| Formula | Space group | Case | Method | Remark | Result |
|---|---|---|---|---|---|
| ZnSbTe | Pnma | - | r2SCAN meta-GGA | - | formation energy per atom -0.15 eV atom⁻¹ |
| BaPd2Si2 | I4/mmm | - | r2SCAN meta-GGA | - | average volume per atom 21.7 Å³ per atom |
| Hg4(HF)(OH)4F4 | P21 | - | r2SCAN+rVV10 | - | magnetization M 0.00 μB per atom |
| AgAuSc2O4 | P2/m | - | r2SCAN+rVV10 | - | average volume per atom 13.6 Å³ per atom |
| Cs3Ga2AlTe6 | C2/c | - | r2SCAN+rVV10 | - | shear modulus 6 GPa; E 17 GPa |
| CaBiZnVO6 | P21 | (101) face | r2SCAN meta-GGA | perhaps lowered by a distortion | surface formation energy 0.59 J m-2 |
| Ba5Sc2Nb3Te5 | I4/mmm | - | DFT (PBEsol) | - | average volume per atom 33.6 Å³ per atom |
| EuB2O4 | P21/c | (101) face | r2SCAN meta-GGA | - | surface formation energy 0.70 J m-2 |
| Mo5Os4Ir15 | P-6m2 | - | r2SCAN meta-GGA | - | calculated Eg 0.00 eV |
| RuOsSi2 | Fm-3m | - | r2SCAN meta-GGA | - | shear modulus 135 GPa; E 352 GPa |
| KLiZnGeP4 | I-4 | - | r2SCAN+rVV10 | - | magnetization M 0.00 μB per atom |
| Pt8Sb | P-3m1 | (0001) face | r2SCAN meta-GGA | - | surface formation energy 1.03 J m-2 |
| Li2GdSiO3N | Cm | - | r2SCAN+U, at the ground state's structure | - | estimated depth of the Ce³⁺ 5d level below the conduction band edge 0.79 eV |
| Li2PrGe2 | I4/mmm | - | r2SCAN meta-GGA | - | shear modulus 43 GPa; E 100 GPa |
| Ti2Co3Ni3 | P63/mmc | - | r2SCAN meta-GGA | - | K0 198 GPa |
| Ba2ZnSe3 | Pnma | - | HSE06 hybrid DFT | - | calculated Eg 2.62 eV |
| PtTe15O48 | R-3 | - | r2SCANh | the magnetic order is undecided | magnetization M 0.03 μB per atom |
| Hf2Ta3C5 | C2/m | - | r2SCAN meta-GGA | - | theoretical density 13.76 g/cm^3; decomposition energy (negative if stable) 3 meV per atom; cohesive energy 8.35 eV atom⁻¹; N(EF) 0.27 per eV per atom |
| Nb6O | P-1 | (011) face | r2SCAN meta-GGA | - | surface formation energy 2.01 J m-2 |
| Zr5Al13Ge2 | Immm | (001) face | r2SCAN meta-GGA | - | surface formation energy 1.71 J m-2 |
| Ir10Au16Be14Zn4Al | I4/m | - | r2SCAN meta-GGA | - | formation energy per atom -0.39 eV atom⁻¹ |
| ZrIn26 | I4/mmm | - | DFT (PBEsol) | - | formation energy per atom 0.00 eV atom⁻¹ |
| La6WO12 | R-3 | - | HSE06 hybrid DFT | - | calculated Eg 4.59 eV |
| ZnSiAs2 | Pna21 | - | r2SCAN meta-GGA | - | magnetization M 0.00 μB per atom |
| Tl4AlBr3Cl4 | P63 | (31-40) face | r2SCAN+rVV10 | - | surface formation energy 0.17 J m-2 |
| MgVPt6 | Fm-3m | - | r2SCAN meta-GGA | - | magnetization M 0.08 μB per atom |
| YNi4Si | Cmmm | (110) surface | RPBE | on the YNi side of (110), nearest to Ni | RPBE activation energy for N2 dissociation from the gas phase 0.37 eV; ΔE‡(N2* dissociation, RPBE) 1.41 eV; RPBE transition-state energy for N2 dissociation 0.37 eV; final-state energy EFS for N2 dissociation (adjacent fragments, RPBE) -0.24 eV |
| SrGeO3 | Pm-3m | - | r2SCAN meta-GGA | - | formation energy per atom -2.44 eV atom⁻¹ |
| MgMo3Se4 | P-1 | neutral vacant Se site, under selenium-rich conditions | r2SCAN meta-GGA | - | defect formation enthalpy ΔHf 3.18 eV |
| YRhIn | P-62m | neutral vacant In site | r2SCAN meta-GGA | - | vacancy-induced change in total magnetic moment 0.00 μB |
| Ba2Ac2GeSe2S | Pmma | - | r2SCAN+rVV10 | - | theoretical density 6.12 g/cm^3; decomposition energy (negative if stable) 46 meV per atom; cohesive energy 5.07 eV atom⁻¹; N(EF) 0.11 per eV per atom |
| La2Po2O7 | Fd-3m | (111) surface | r2SCAN meta-GGA | perhaps lowered by a distortion | surface formation energy 0.74 J m-2 |